The (11-20) surface of V3PO7 (R3m) (8.0 Å film) was studied in HISS, where its net magnetic moment equals 0.55 μB per atom.